Calculated properties

When the H adatom on the (111) surface of Pt (space group Fm-3m) (unreconstructed, with the A step (close-packed, with a square microfacet), on the vicinal (557) surface with terraces 13.6 Å wide, one H per 8.3 Å of step, with H in the terrace's middle, in an fcc hollow, bonded to 3 Pt of the terrace) is calculated with PBEsol (remark: not checked against measurements), the energy relative to its best terrace site is 0.00 eV.